Calculated properties

hexagonal MgIn2TiN4 in P-6m2, hexagonal / HSE06 / theoretical smallest direct gap 1.491 eV